Computed values

r2SCAN meta-GGA predicts that tetragonal Cu₃SbSe₄ (No. 121) has a N_3d(E_F) of Cu in states/(eV·Cu atom) of 0.20, a N_5s(E_F) of Sb in states/(eV·Sb atom) of 0.13, a N_5p(E_F) of Sb in states/(eV·Sb atom) of 0.026 and a N_4p(E_F) of Se in states/(eV·Se atom) of 0.27.